ωB97M-V with measured sublimation enthalpies gives the reaction MoO2(acac)2(g) + 1/3 HCOOH(g) → Mo(s) + 11/3 CH3CHO(g) + 3 CO(g) (acac: acetylacetonate) (remark: this method missed its lab check) a ΔH_rxn(298 K) of 3.67 eV.
CCSD(T) with measured sublimation enthalpies and rev-vdW-DF2's formation energy of the solid gives the reaction Ni(PF3)4(g) + 1/2 [AlCl3]2(g) + 3/2 H2(g) → NiAl(s) + 4 PF3(g) + 3 HCl(g) a ΔH_rxn(298 K) of 4.35 eV.
CCSD(T) with measured sublimation enthalpies and rev-vdW-DF2's formation energy of the solid gives the reaction Ti(N(CH3)2)4(g) + 2/3 Si3H8(g) → TiSi2(s) + 4 CH3NCH2(g) + 14/3 H2(g) a ΔH_rxn(298 K) of 3.54 eV.
ωB97M(2) with measured sublimation enthalpies and rev-vdW-DF2's formation energy of the solid predicts that the reaction Ni(acac)2(g) + 2 SiH3Cl(g) → NiSi2(s) + 2 CH3C(O)CHCCH2(g) + H2(g) + 2 HCl(g) + 2 H2O(g) (acac: acetylacetonate) (remark: the same calculation in ωB97M-V missed its lab check) has a ΔH_rxn(298 K) of 3.75 eV.
CCSD(T) with measured sublimation enthalpies and rev-vdW-DF2's formation energy of the solid gives the reaction 2 PtCl2(CO)2(g) + 2 SiH2I2(g) → Pt2Si(s) + SiCl4(g) + 4 CO(g) + 2 H2(g) + 2 I2(g) a ΔH_rxn(298 K) of -2.08 eV.
ωB97M(2) with measured sublimation enthalpies predicts that deposition of solid Ru from gaseous Ru(CH2CHCHCH2)(CO)3 and N2H4 by Ru(CH2CHCHCH2)(CO)3 + 2 N2H4 → Ru + 4 HCN + 3 CO + 5 H2, with all other species gaseous (remark: the same calculation in ωB97M-V missed its lab check) has a ΔH_rxn(298 K) of 4.69 eV.
ωB97M(2) with measured sublimation enthalpies and rev-vdW-DF2's formation energy of the solid gives the reaction 3 IrH(PF3)4(g) + 5 SiH4(g) → Ir3Si5(s) + 12 PF3(g) + 23/2 H2(g) (remark: the same calculation in ωB97M-V missed its lab check) a ΔH_rxn(298 K) of 3.50 eV.
CCSD(T) with measured sublimation enthalpies gives the reaction Rh(EtCp)(CO)2(g) + 37/4 O2(g) → Rh(s) + 7 CO2(g) + 2 CO(g) + 9/2 H2O(g) a ΔH_rxn(298 K) of -40.17 eV.
CCSD(T) with measured sublimation enthalpies and rev-vdW-DF2's formation energy of the solid predicts that the reaction TaCl5(g) + 9/2 SiH3N(CH3)2(g) → TaSi2(s) + 9/2 CH3NCH2(g) + 5/2 SiCl2(g) + 9 H2(g) has a ΔH_rxn(298 K) of 7.56 eV.
ωB97M(2) with measured sublimation enthalpies gives the reaction IrH(PF3)4(g) + 9/4 O2(g) → Ir(s) + 4 POF3(g) + 1/2 H2O(g) (remark: the same calculation in ωB97M-V missed its lab check) a ΔH_rxn(298 K) of -9.98 eV.
ωB97M-V with measured sublimation enthalpies and rev-vdW-DF2's formation energy of the solid predicts that the reaction ScCp2Cl(g) + 4 Al(CH3)3(g) + H2(g) → Al3Sc(s) + AlCl(g) + 2 CpH(g) + 12 CH3(g) (remark: this method missed its lab check) has a ΔH_rxn(298 K) of 24.01 eV.
ωB97M-V with measured sublimation enthalpies and rev-vdW-DF2's formation energy of the solid gives the reaction MoO2Cl2(g) + 5 SiH3Cl(g) → MoSi2(s) + SiCl2(g) + 2 SiO(g) + 5 H2(g) + 5 HCl(g) (remark: this method missed its lab check) a ΔH_rxn(298 K) of 3.29 eV.
ωB97M(2) with measured sublimation enthalpies and rev-vdW-DF2's formation energy of the solid gives the reaction 7 AlH3(N(CH3)3)(g) + TiCl4(g) → Al3Ti(s) + 4 AlH2Cl(g) + 7 N(CH3)3(g) + 13/2 H2(g) (remark: the same calculation in ωB97M-V missed its lab check) a ΔH_rxn(298 K) of 2.54 eV.
ωB97M-V with measured sublimation enthalpies and rev-vdW-DF2's formation energy of the solid predicts that the IrCl(CO)3/SiH3Cl process 4 IrCl(CO)3 (gas) + 14 SiH3Cl (gas) -> Ir4Si5 (solid) + 9 SiCl2 (gas) + 12 CO (gas) + 21 H2 (gas) (remark: this method missed its lab check) has a ΔH_rxn(298 K) of 6.99 eV.
ωB97M(2) with measured sublimation enthalpies and rev-vdW-DF2's formation energy of the solid gives the reaction 3 Rh(Me-amd)(CO)2(g) + 4 SiH3CH3(g) → Rh3Si4(s) + 3 HMe-amd(g) + 2 C2H4(g) + 6 CO(g) + 13/2 H2(g) (HMe-amd: N,N'-dimethylacetamidine, Me-amd: N,N'-dimethylacetamidinate) (remark: the same calculation in ωB97M-V missed its lab check) a ΔH_rxn(298 K) of -0.88 eV.
ωB97M-V with measured sublimation enthalpies and rev-vdW-DF2's formation energy of the solid predicts that the reaction Ir(acac)(CO)2(g) + 2 AlI3(g) → IrAl(s) + Al(acac)I2(g) + 2 CO(g) + 2 I2(g) (acac: acetylacetonate) (remark: this method missed its lab check) has a ΔH_rxn(298 K) of 0.36 eV.
ωB97M-V with measured sublimation enthalpies and rev-vdW-DF2's formation energy of the solid predicts that the reaction Ru(C6H6)(chd)(g) + 3 [Al(N(CH3)2)3]2(g) → RuAl6(s) + chd(g) + C6H6(g) + 17/2 HN(CH3)2(g) + 19/2 CH3NCH2(g) + 1/2 H2(g) (chd: 1,3-cyclohexadiene) (remark: this method missed its lab check) has a ΔH_rxn(298 K) of 19.34 eV.
ωB97M(2) with measured sublimation enthalpies and rev-vdW-DF2's formation energy of the solid gives the reaction WOCl4(g) + 5 SiH2I2(g) → WSi2(s) + 2 SiCl2(g) + SiO(g) + 10 HI(g) (remark: the same calculation in ωB97M-V missed its lab check) a ΔH_rxn(298 K) of 7.34 eV.
CCSD(T) with measured sublimation enthalpies and rev-vdW-DF2's formation energy of the solid gives the reaction Al(CH3CH(CH2)CH3)3(g) + Ti(N(CH3)2)3Cp(g) → TiAl(s) + 5 CH3C(CH2)CH3(g) + 3 HCN(g) + 7/2 H2(g) a ΔH_rxn(298 K) of 6.46 eV.
ωB97M(2) with measured sublimation enthalpies and rev-vdW-DF2's formation energy of the solid predicts that the reaction CoH(PF3)4(g) + 2 Al(CH3)2Cl(g) → CoAl(s) + Al(CH3)Cl2(g) + 4 PF3(g) + 2 CH3(g) + CH4(g) (remark: the same calculation in ωB97M-V missed its lab check) has a ΔH_rxn(298 K) of 5.99 eV.
ωB97M(2) with measured sublimation enthalpies and rev-vdW-DF2's formation energy of the solid predicts that the reaction 2 Co(iPr-amd)2(g) + 9 Al(CH3)3(g) + 3/2 H2(g) → Co2Al9(s) + 10 CH3CHCH2(g) + 8 HCN(g) + 21 CH4(g) (iPr-amd: N,N'-diisopropylacetamidinate) (remark: the same calculation in ωB97M-V missed its lab check) has a ΔH_rxn(298 K) of 1.96 eV.
CCSD(T) with measured sublimation enthalpies and rev-vdW-DF2's formation energy of the solid predicts that the reaction IrH(PF3)4(g) + SiCl4(g) + 3/2 H2(g) → IrSi(s) + 4 PF3(g) + 4 HCl(g) has a ΔH_rxn(298 K) of 4.10 eV.
ωB97M-V with measured sublimation enthalpies gives the reaction Co(acac)2(g) + H2(g) → Co(s) + 2 CH3CCH(g) + C2H4(g) + 2 CO(g) + 2 H2O(g) (acac: acetylacetonate) (remark: this method missed its lab check) a ΔH_rxn(298 K) of 5.09 eV.